Relaxed structures from a DFT study of the ligand transfer F* + Al(NMe2)3 → NMe2* + AlF(NMe2)2, which hands NMe2 to a top Li atom (originally bonded to 5 F) on LiF(100)

They can include metastable forms and reference structures, such as a clean host or a free molecule. Learned potentials proposed many of the starting structures, and made any amorphous part.

A slab (AlC6F75H18Li75N3), relaxed in r2SCAN+rVV10 with the first 60 atoms held:
178
Lattice="11.5842 0 0 -5.4514 10.2214 0 0 0 27.5" pbc="T T F"
F 0 0 6
F 2.726 0.682 6
F 5.452 1.363 6
F 8.177 2.044 6
F -0.681 2.726 6
F 2.045 3.407 6
F 4.77 4.088 6
F 7.496 4.77 6
F -1.363 5.451 6
F 1.363 6.133 6
F 4.089 6.814 6
F 6.814 7.496 6
F -2.044 8.177 6
F 0.682 8.859 6
F 3.407 9.54 6
Li 7.155 0.34 6.057
Li 9.881 1.022 6.057
Li 1.022 1.703 6.057
Li 3.748 2.385 6.057
Li 6.473 3.066 6.057
Li 9.199 3.748 6.058
Li 0.341 4.429 6.057
Li 3.066 5.111 6.057
Li 5.792 5.792 6.057
Li -3.066 6.473 6.057
Li -0.341 7.155 6.058
Li 2.385 7.836 6.057
Li 5.111 8.518 6.057
Li -3.748 9.199 6.057
Li -1.022 9.881 6.058
Li 0 0 7.998
F 7.155 0.341 8.009
Li 2.725 0.681 7.998
F 9.881 1.022 8.008
Li 5.451 1.363 7.999
F 1.023 1.704 8.008
Li 8.177 2.044 7.998
F 3.748 2.385 8.009
Li -0.682 2.725 7.998
F 6.474 3.067 8.008
Li 2.044 3.407 7.998
F 9.2 3.748 8.008
Li 4.77 4.088 7.998
F 0.341 4.429 8.008
Li 7.495 4.77 7.998
F 3.067 5.111 8.009
Li -1.363 5.451 7.998
F 5.793 5.792 8.008
Li 1.363 6.133 7.998
F -3.066 6.474 8.008
Li 4.088 6.814 7.998
F -0.34 7.155 8.008
Li 6.814 7.495 7.998
F 2.385 7.837 8.009
Li -2.045 8.177 7.998
F 5.111 8.518 8.008
Li 0.681 8.858 7.998
F -3.747 9.199 8.008
Li 3.407 9.54 7.998
F -1.022 9.881 8.008
Li 7.158 0.34 9.995
F 2.724 0.681 9.991
Li 9.88 1.021 9.993
F 5.449 1.362 9.989
Li 1.023 1.702 9.994
F 8.176 2.043 9.987
Li 3.749 2.387 9.996
F -0.678 2.726 9.986
Li 6.471 3.066 9.994
F 2.05 3.417 9.995
Li 9.2 3.748 9.992
F 4.768 4.097 9.999
Li 0.34 4.43 9.993
F 7.492 4.773 9.996
Li 3.066 5.106 9.99
F -1.362 5.454 9.991
Li 5.805 5.79 9.995
F 1.37 6.135 9.996
Li -3.073 6.479 10.001
F 4.091 6.814 9.98
Li -0.344 7.154 9.995
F 6.807 7.493 10.002
Li 2.381 7.841 9.989
F -2.046 8.177 9.993
Li 5.121 8.525 9.996
F 0.685 8.854 9.996
Li -3.752 9.193 10.002
F 3.409 9.531 9.998
Li -1.027 9.881 9.992
F 6.13 10.216 9.998
Li 4.121 6.819 11.881
F 7.148 0.334 11.968
Li 2.72 0.683 11.986
F 9.88 1.024 11.966
Li 5.447 1.363 11.979
F 1.028 1.715 11.965
Li 8.179 2.041 11.976
F 3.743 2.387 11.973
Li -0.677 2.724 11.978
F 6.474 3.06 11.966
Li 2.047 3.408 11.986
F 9.209 3.743 11.961
Li 4.775 4.109 12.009
F 0.346 4.431 11.973
Li 7.49 4.773 11.987
F 3.083 5.147 12.016
Li -1.366 5.45 11.983
F 5.768 5.805 12.019
Li 1.365 6.13 11.992
F -3.067 6.474 11.981
F -0.34 7.159 11.975
F 2.415 7.814 12.007
Li -2.055 8.176 11.989
F 5.094 8.492 12.017
Li 0.672 8.864 11.981
F -3.751 9.197 11.983
Li 3.427 9.53 12.005
F -1.026 9.88 11.976
Li 6.128 10.213 11.994
Li 6.78 7.488 12.052
F 0.02 0.067 13.941
Li 7.156 0.351 13.922
Li 9.872 1.047 13.919
Li 1.025 1.717 13.924
Li 3.756 2.374 13.925
Li 6.48 3.037 13.912
Li 9.21 3.738 13.916
F 4.749 4.083 13.944
Li 0.323 4.432 13.928
F 7.543 4.718 13.939
Li -3.055 6.469 13.935
Li -0.357 7.148 13.929
Li 2.31 7.884 13.928
Li -3.737 9.212 13.934
F 3.383 9.537 13.95
Li -1.027 9.883 13.934
F 2.734 0.684 13.984
F 5.455 1.361 13.979
F 8.179 2.031 13.976
F -0.687 2.739 13.978
F 2.033 3.399 13.994
Li 3.009 5.036 13.998
F -1.358 5.456 13.983
F 1.363 6.131 13.954
F 6.811 7.486 14.009
F -2.049 8.176 13.994
F 0.668 8.86 13.985
Li 5.941 5.651 14.184
Li 5.176 8.706 14.21
F 3.996 6.81 14.596
H 1.613 7.383 16.088
H 6.046 3.49 16.277
Al 4.568 6.902 16.325
H -4.342 8.592 16.294
H 7.883 4.982 16.439
N 5.869 5.601 16.401
H 7.652 6.731 16.414
N 5.135 8.666 16.361
H 9.737 0.381 16.508
H -5.02 10.204 16.532
H 4.404 4.09 16.585
H 3.117 9.279 16.565
C 5.459 4.262 16.801
C 7.25 5.8 16.811
C 6.44 9.142 16.788
C 4.119 9.578 16.878
C 1.744 6.938 17.076
H 1.011 6.117 17.151
N 3.093 6.475 17.281
H 1.444 7.698 17.818
H 5.614 4.083 17.876
H 7.372 5.824 17.906
H 6.601 9.055 17.875
H 4.118 9.635 17.978
C 3.25 5.965 18.627
H 2.631 5.071 18.806
H 4.288 5.688 18.823
H 2.961 6.709 19.388

A slab (C2F74H6Li75N), relaxed in r2SCAN+rVV10 with the first 60 atoms held:
158
Lattice="11.5842 0 0 -5.4514 10.2214 0 0 0 27.5" pbc="T T F"
F 0 0 6
F 2.726 0.682 6
F 5.452 1.363 6
F 8.177 2.044 6
F -0.681 2.726 6
F 2.045 3.407 6
F 4.77 4.088 6
F 7.496 4.77 6
F -1.363 5.451 6
F 1.363 6.133 6
F 4.089 6.814 6
F 6.814 7.496 6
F -2.044 8.177 6
F 0.682 8.859 6
F 3.407 9.54 6
Li 7.155 0.34 6.057
Li 9.881 1.022 6.057
Li 1.022 1.703 6.057
Li 3.748 2.385 6.057
Li 6.473 3.066 6.057
Li 9.199 3.748 6.058
Li 0.341 4.429 6.057
Li 3.066 5.111 6.057
Li 5.792 5.792 6.057
Li -3.066 6.473 6.057
Li -0.341 7.155 6.058
Li 2.385 7.836 6.057
Li 5.111 8.518 6.057
Li -3.748 9.199 6.057
Li -1.022 9.881 6.058
Li 0 0 7.998
F 7.155 0.341 8.009
Li 2.725 0.681 7.998
F 9.881 1.022 8.008
Li 5.451 1.363 7.999
F 1.023 1.704 8.008
Li 8.177 2.044 7.998
F 3.748 2.385 8.009
Li -0.682 2.725 7.998
F 6.474 3.067 8.008
Li 2.044 3.407 7.998
F 9.2 3.748 8.008
Li 4.77 4.088 7.998
F 0.341 4.429 8.008
Li 7.495 4.77 7.998
F 3.067 5.111 8.009
Li -1.363 5.451 7.998
F 5.793 5.792 8.008
Li 1.363 6.133 7.998
F -3.066 6.474 8.008
Li 4.088 6.814 7.998
F -0.34 7.155 8.008
Li 6.814 7.495 7.998
F 2.385 7.837 8.009
Li -2.045 8.177 7.998
F 5.111 8.518 8.008
Li 0.681 8.858 7.998
F -3.747 9.199 8.008
Li 3.407 9.54 7.998
F -1.022 9.881 8.008
F 4.763 4.074 9.949
F 0.005 0.003 9.996
Li 7.16 0.335 10.002
F 2.733 0.689 10
Li 9.89 1.011 9.995
F 5.453 1.372 10.004
Li 1.018 1.698 9.997
F 8.175 2.043 10
Li 3.744 2.375 9.974
F -0.676 2.728 9.996
Li 6.495 3.07 9.977
F 2.049 3.408 9.995
Li 9.193 3.757 10.003
Li 0.337 4.429 9.993
F 7.496 4.758 9.987
Li 3.057 5.133 9.979
F -1.361 5.451 9.997
Li 5.803 5.818 9.981
F 1.359 6.134 9.999
Li -3.083 6.469 10.007
F 4.077 6.809 9.986
Li -0.35 7.163 9.994
F 6.816 7.495 9.986
Li 2.401 7.838 10.01
F -2.043 8.182 9.999
Li 5.11 8.504 10.014
F 0.683 8.864 10.004
Li -3.76 9.181 10.001
F 3.404 9.541 10.002
Li -1.019 9.878 10.002
Li 4.79 4.138 11.794
F 5.769 5.751 11.907
F 7.147 0.363 11.999
Li 2.703 0.644 11.966
F 9.899 1.025 11.974
Li 5.459 1.384 11.996
F 1.052 1.723 11.992
Li 8.215 2.029 11.964
F 3.776 2.427 12.015
Li -0.668 2.725 11.982
F 6.448 3.089 12.019
Li 2.054 3.409 11.973
F 9.202 3.737 11.986
F 0.354 4.432 11.992
F 3.072 5.076 11.991
Li -1.386 5.454 11.986
Li 1.334 6.166 11.964
F -3.074 6.453 11.982
F -0.352 7.167 11.974
F 2.38 7.827 12.009
Li -2.072 8.163 11.999
F 5.106 8.506 11.978
Li 0.687 8.868 12.003
F -3.745 9.203 11.974
Li 3.444 9.505 12.017
F -1.018 9.911 12.002
Li 6.124 10.176 12.009
Li 7.439 4.808 12.061
Li 4.157 6.8 12.085
Li 6.752 7.456 12.061
Li 9.905 1.044 13.93
Li 1.002 1.693 13.949
Li 3.639 2.184 13.905
Li 6.712 2.985 13.925
Li 9.229 3.76 13.944
Li 0.272 4.458 13.937
Li 2.826 5.212 13.892
Li -3.108 6.436 13.946
Li -0.377 7.168 13.939
Li -1.035 9.825 13.949
F 0.009 0.069 13.979
Li 7.198 0.31 13.954
F 2.713 0.635 13.99
F 5.426 1.538 14.041
F 8.244 2.001 13.984
F -0.64 2.758 13.991
F 2.19 3.428 14.031
F 7.512 4.673 14.05
F -1.385 5.449 13.982
F 1.27 6.15 13.987
F 3.998 6.609 14.004
F 6.901 7.517 13.957
Li 2.41 7.854 13.992
F -2.024 8.173 13.985
F 0.673 8.906 14.001
Li -3.759 9.174 13.961
F 3.399 9.551 13.978
Li 5.102 8.764 14.367
Li 5.639 6.6 14.944
N 5.227 7.971 16.204
H 3.185 7.513 16.392
H -4.37 8.603 16.457
C 3.977 8.071 16.912
C 6.237 8.669 16.957
H 3.612 9.117 17.026
H 6.021 9.753 17.096
H 4.014 7.665 17.942
H 6.385 8.272 17.98

A molecule (AlC4FH12N2), relaxed in r2SCAN+rVV10:
20
AlC4FH12N2
F 0.134 2.508 -0.645
Al 0.047 0.911 -0.226
N -1.551 0.165 -0.296
C -2.658 0.817 -0.971
C -1.941 -1.11 0.269
H -3.502 0.978 -0.287
H -3.029 0.214 -1.812
H -2.353 1.79 -1.361
H -2.799 -0.993 0.945
H -1.129 -1.55 0.848
H -2.233 -1.83 -0.508
N 1.562 0.135 0.237
C 2.761 0.913 0.495
C 1.803 -1.285 0.378
H 2.566 1.979 0.369
H 3.571 0.635 -0.193
H 3.13 0.753 1.517
H 2.088 -1.55 1.406
H 2.617 -1.615 -0.281
H 0.917 -1.864 0.115

A slab (AlC6F75H18Li75N3), relaxed in r2SCAN+rVV10 with the first 60 atoms held:
178
Lattice="11.5842 0 0 -5.4514 10.2214 0 0 0 27.5" pbc="T T F"
F 0 0 6
F 2.726 0.682 6
F 5.452 1.363 6
F 8.177 2.044 6
F -0.681 2.726 6
F 2.045 3.407 6
F 4.77 4.088 6
F 7.496 4.77 6
F -1.363 5.451 6
F 1.363 6.133 6
F 4.089 6.814 6
F 6.814 7.496 6
F -2.044 8.177 6
F 0.682 8.859 6
F 3.407 9.54 6
Li 7.155 0.34 6.057
Li 9.881 1.022 6.057
Li 1.022 1.703 6.057
Li 3.748 2.385 6.057
Li 6.473 3.066 6.057
Li 9.199 3.748 6.058
Li 0.341 4.429 6.057
Li 3.066 5.111 6.057
Li 5.792 5.792 6.057
Li -3.066 6.473 6.057
Li -0.341 7.155 6.058
Li 2.385 7.836 6.057
Li 5.111 8.518 6.057
Li -3.748 9.199 6.057
Li -1.022 9.881 6.058
Li 0 0 7.998
F 7.155 0.341 8.009
Li 2.725 0.681 7.998
F 9.881 1.022 8.008
Li 5.451 1.363 7.999
F 1.023 1.704 8.008
Li 8.177 2.044 7.998
F 3.748 2.385 8.009
Li -0.682 2.725 7.998
F 6.474 3.067 8.008
Li 2.044 3.407 7.998
F 9.2 3.748 8.008
Li 4.77 4.088 7.998
F 0.341 4.429 8.008
Li 7.495 4.77 7.998
F 3.067 5.111 8.009
Li -1.363 5.451 7.998
F 5.793 5.792 8.008
Li 1.363 6.133 7.998
F -3.066 6.474 8.008
Li 4.088 6.814 7.998
F -0.34 7.155 8.008
Li 6.814 7.495 7.998
F 2.385 7.837 8.009
Li -2.045 8.177 7.998
F 5.111 8.518 8.008
Li 0.681 8.858 7.998
F -3.747 9.199 8.008
Li 3.407 9.54 7.998
F -1.022 9.881 8.008
F 11.58 0.005 9.999
Li 7.145 0.333 9.995
F 2.728 0.681 9.993
Li 9.886 1.017 9.991
F 5.459 1.365 10
Li 1.027 1.703 9.995
F 8.176 2.044 9.979
Li 3.755 2.38 10.002
F -0.688 2.722 9.998
Li 6.461 3.069 9.995
F 2.044 3.404 9.992
Li 9.2 3.753 9.988
F 4.775 4.086 9.997
Li 0.343 4.427 9.993
F 7.497 4.763 9.997
Li 3.067 5.11 9.993
F -1.368 5.442 9.994
Li 5.794 5.794 9.994
F 1.36 6.133 9.986
Li -3.069 6.473 9.996
F 4.09 6.817 9.987
Li -0.341 7.157 9.992
F 6.816 7.498 9.99
Li 2.387 7.838 9.994
F -2.042 8.178 9.992
Li 5.108 8.52 9.997
F 0.684 8.863 9.996
Li -3.744 9.2 9.994
F 3.406 9.55 9.998
Li -1.019 9.888 10.002
Li 8.147 2.035 11.875
F 7.17 0.365 12.014
Li 2.737 0.681 11.991
F 9.851 1.047 12.018
F 1.024 1.697 11.978
F 3.752 2.384 11.982
Li -0.681 2.719 11.993
F 6.5 3.054 12.014
Li 2.048 3.407 11.984
F 9.181 3.713 12.008
Li 4.778 4.085 11.992
F 0.335 4.426 11.971
Li 7.481 4.754 12.005
F 3.057 5.115 11.962
Li -1.363 5.455 11.978
F 5.791 5.8 11.967
Li 1.36 6.133 11.977
F -3.062 6.471 11.972
Li 4.088 6.818 11.977
F -0.346 7.143 11.964
Li 6.818 7.498 11.982
F 2.387 7.835 11.966
Li -2.04 8.177 11.986
F 5.116 8.526 11.971
Li 0.686 8.866 11.989
F -3.744 9.2 11.978
Li 3.393 9.558 12.01
F -1.019 9.881 11.983
Li -5.447 10.219 11.99
Li 5.487 1.373 12.053
Li 1.04 1.707 13.934
Li 3.738 2.391 13.933
Li 9.238 3.826 13.934
F 4.722 4.139 13.942
Li 0.361 4.424 13.926
F 7.514 4.786 13.949
Li 3.057 5.118 13.918
Li 5.785 5.822 13.918
Li -3.076 6.489 13.926
Li -0.342 7.138 13.921
Li 2.394 7.81 13.911
Li 5.109 8.513 13.925
F 0.663 8.789 13.94
Li -3.743 9.197 13.937
F 3.426 9.553 13.946
Li -1.033 9.868 13.936
F 2.734 0.682 13.996
Li 9.968 0.985 13.995
F 5.46 1.361 14.009
F -0.678 2.722 13.956
F 2.04 3.402 13.982
F -1.354 5.454 13.986
F 1.368 6.118 13.976
F 4.086 6.829 13.976
F 6.811 7.499 13.981
F -2.051 8.172 13.986
F -5.433 10.217 13.994
Li 7.083 0.146 14.192
Li 6.329 3.208 14.214
F 8.266 2.088 14.608
H -1.446 3.644 16.1
Al 7.709 1.892 16.332
H 4.551 2.185 16.307
H 2.474 8.396 16.268
N 7.14 0.141 16.395
H 5.039 0.347 16.394
N 6.398 3.203 16.367
H 0.168 8.902 16.429
H 4.429 3.927 16.543
H 6.285 5.317 16.488
H 7.923 4.66 16.571
H 3.674 9.666 16.582
C 5.02 3.037 16.8
C 2.653 9.348 16.795
C 0.363 9.919 16.798
C 6.89 4.48 16.874
C -1.379 3.205 17.097
H -0.352 2.817 17.201
N 9.217 2.174 17.292
H -1.48 4.028 17.826
H 4.918 2.888 17.886
H 2.591 9.115 17.87
H 0.236 9.89 17.892
H 6.852 4.543 17.973
C 9.308 1.639 18.635
H 8.514 0.912 18.822
H 10.269 1.13 18.812
H 9.22 2.427 19.401
